Computed values

When Zn2STe in R3m is calculated with r2SCAN, the V/N is 23.7 Å3/atom.